## SrAu2Bi4 (space group Cmmm, no. 65)
r²SCAN+rVV10 results
closest Au–Au contact distance: 2.66 Å
distance between the nearest gold and bismuth atoms: 2.93 Å
distance between the nearest strontium and gold atoms: 3.53 Å

## Al(C4O4)(OH)·3H2O (space group P-1, no. 2)
r²SCAN+rVV10 results
distance between the nearest hydrogen and oxygen atoms: 0.98 Å
distance between the nearest carbon and oxygen atoms: 1.24 Å
distance between the nearest aluminum and oxygen atoms: 1.87 Å

## HfTi2S (space group Cmcm)
r²SCAN results
distance between the nearest titanium and sulfur atoms: 2.49 Å
distance between the nearest hafnium and sulfur atoms: 2.69 Å

## Tl2SeCl6 (space group Fm-3m, no. 225)
r²SCAN+rVV10 results
distance between the nearest selenium and chlorine atoms: 2.41 Å
distance between the nearest thallium and chlorine atoms: 3.46 Å

## Cr4Mn (space group I4/m, no. 87)
r²SCAN results
closest Cr–Cr contact distance: 2.58 Å
distance between the nearest chromium and manganese atoms: 2.60 Å

## TiTaNbIr (space group F-43m)
r²SCAN results
distance between the nearest tantalum and niobium atoms: 2.76 Å
distance between the nearest titanium and iridium atoms: 2.76 Å
distance between the nearest titanium and niobium atoms: 2.76 Å

## BaIr4In6 (space group I-42m)
r²SCAN results
distance between the nearest iridium and indium atoms: 2.62 Å
distance between the nearest barium and indium atoms: 3.46 Å

## Tl2Pu2TiS6 (space group C2/m)
r²SCAN+rVV10 results
distance between the nearest titanium and sulfur atoms: 2.48 Å
distance between the nearest plutonium and sulfur atoms: 2.75 Å
distance between the nearest thallium and sulfur atoms: 3.11 Å

## SrMgAu2 (space group Pnma, no. 62)
r²SCAN results
distance between the nearest magnesium and gold atoms: 2.69 Å
distance between the nearest strontium and gold atoms: 3.27 Å

## Cs2NpO2Cl4 (space group I4/mmm, no. 139)
r²SCAN+rVV10 results
distance between the nearest neptunium and oxygen atoms: 1.76 Å
distance between the nearest neptunium and chlorine atoms: 2.64 Å
distance between the nearest cesium and chlorine atoms: 3.57 Å

## Sc6Mn2In (space group Immm)
r²SCAN results
closest Mn–Mn contact distance: 2.42 Å
distance between the nearest scandium and manganese atoms: 2.67 Å
distance between the nearest scandium and indium atoms: 3.00 Å

## MgRu2As2 (space group I4/mmm)
r²SCAN results
distance between the nearest ruthenium and arsenic atoms: 2.40 Å
distance between the nearest magnesium and ruthenium atoms: 3.20 Å

## Ca2Pd4GaAs3 (space group P-4m2, no. 115)
r²SCAN results
distance between the nearest palladium and arsenic atoms: 2.45 Å
distance between the nearest palladium and gallium atoms: 2.54 Å
distance between the nearest calcium and arsenic atoms: 3.20 Å

## La2Ag3InGa4 (space group P-4m2, no. 115)
r²SCAN results
distance between the nearest silver and gallium atoms: 2.52 Å
distance between the nearest indium and gallium atoms: 2.74 Å
distance between the nearest lanthanum and gallium atoms: 3.37 Å

## Sr10Si6F (space group I-42m, no. 121)
r²SCAN results
closest Si–Si contact distance: 2.43 Å
distance between the nearest strontium and fluorine atoms: 2.49 Å
distance between the nearest strontium and silicon atoms: 3.24 Å

## Mg2AuIn2 (space group I4/mmm)
r²SCAN results
distance between the nearest magnesium and gold atoms: 2.81 Å
closest In–In contact distance: 3.18 Å

## Sc8Si3AsTe4 (space group R-3m)
r²SCAN results
distance between the nearest scandium and silicon atoms: 2.71 Å
distance between the nearest scandium and arsenic atoms: 2.74 Å
distance between the nearest scandium and tellurium atoms: 2.97 Å

## Cu5Sb (space group Cmmm, no. 65)
r²SCAN results
closest Cu–Cu contact distance: 2.51 Å
distance between the nearest copper and antimony atoms: 2.68 Å

## VIrSi (space group F-43m)
r²SCAN results
distance between the nearest iridium and silicon atoms: 2.47 Å
distance between the nearest vanadium and iridium atoms: 2.47 Å

## Sc4C2Bi (space group R-3m, no. 166)
r²SCAN results
distance between the nearest scandium and carbon atoms: 2.27 Å
distance between the nearest scandium and bismuth atoms: 3.21 Å

## Fr2NaRuF6 (space group Fm-3m, no. 225)
r²SCAN results
distance between the nearest ruthenium and fluorine atoms: 2.02 Å
distance between the nearest sodium and fluorine atoms: 2.42 Å
distance between the nearest francium and fluorine atoms: 3.15 Å

## RaCe2CoS5 (space group I4/mcm)
r²SCAN results
distance between the nearest cobalt and sulfur atoms: 2.27 Å
distance between the nearest cerium and sulfur atoms: 2.83 Å
distance between the nearest radium and sulfur atoms: 3.41 Å

## ZnV3O(PO4)3 (space group P21, no. 4)
r²SCAN+U results
distance between the nearest phosphorus and oxygen atoms: 1.49 Å
distance between the nearest vanadium and oxygen atoms: 1.89 Å
distance between the nearest zinc and oxygen atoms: 1.95 Å

## orthoferrite TmFeO3
r²SCAN+U results
distance between the nearest iron and oxygen atoms: 2.00 Å
distance between the nearest thulium and oxygen atoms: 2.18 Å

## C28H22N8O6 (space group P-1, no. 2)
r²SCAN+rVV10 results
distance between the nearest hydrogen and oxygen atoms: 1.04 Å
distance between the nearest carbon and hydrogen atoms: 1.08 Å
distance between the nearest carbon and oxygen atoms: 1.22 Å
distance between the nearest carbon and nitrogen atoms: 1.30 Å
closest C–C contact distance: 1.38 Å

## Tl2AuAsS4 (space group P21/m, no. 11)
r²SCAN+rVV10 results
distance between the nearest arsenic and sulfur atoms: 2.14 Å
distance between the nearest gold and sulfur atoms: 2.30 Å
distance between the nearest thallium and sulfur atoms: 3.04 Å

## GeTaS2 (space group P63/mmc, no. 194)
r²SCAN results
distance between the nearest tantalum and sulfur atoms: 2.46 Å
distance between the nearest germanium and sulfur atoms: 2.64 Å

## ordered Sr0.375Ca0.625 (space group R-3m, no. 166)
r²SCAN results
closest Ca–Ca contact distance: 3.94 Å
closest Sr–Sr contact distance: 4.08 Å

## TbHoZn2As2O2 (space group P4mm, no. 99)
r²SCAN results
distance between the nearest holmium and oxygen atoms: 2.23 Å
distance between the nearest terbium and oxygen atoms: 2.26 Å
distance between the nearest zinc and arsenic atoms: 2.53 Å

## C30H24N4 (space group P-1)
r²SCAN+rVV10 results
distance between the nearest carbon and hydrogen atoms: 1.08 Å
distance between the nearest carbon and nitrogen atoms: 1.33 Å
closest C–C contact distance: 1.38 Å

## K2BeTe2 (space group Ibam, no. 72)
r²SCAN+rVV10 results
distance between the nearest beryllium and tellurium atoms: 2.51 Å
distance between the nearest potassium and beryllium atoms: 3.44 Å

## C14H14Mn2N2O16P2 (space group P-1, no. 2)
r²SCAN+rVV10 results
distance between the nearest manganese and oxygen atoms: 2.12 Å